Simulation summary

We ran HSE06 on r2SCAN+rVV10 geometries on a freestanding (011)-oriented HfO₂ thin film 8 cation layers thick, cut from the ferroelectric orthorhombic Pca2_1 phase (polar direction c, 37 Å² surface cell with 2 H⁺ attached to the negative face and 2 OH⁻ to the positive face) (remark: not checked against measurements; the bare film is only metastable; it may have no barrier to the lower form; sensitive to the arrangement of H; only metastable) and found that its IE shift vs. bare film (from bulk Ev, avg. of both faces) is -0.63 eV.